PBEsol+DMFT predicts that Y$_{3}$CoAl$_{3}$Si$_{2}$ (yttrium cobalt aluminum silicide) [P-62m, No. 189] has a maximum dynamically screened moment of a d shell in the paramagnetic state of 0.098 μB, a largest unscreened (instantaneous) d-shell local moment of 1.413 μB and a mass enhancement m*/m of 1.099.
PBEsol+DMFT gives the Mo-Sn compound MoSn$_{2}$ [I4/mcm, No. 140] a maximum dynamically screened moment of a d shell in the paramagnetic state of 0.134 μB, a largest unscreened (instantaneous) d-shell local moment of 1.743 μB and a mass enhancement m*/m of 1.116.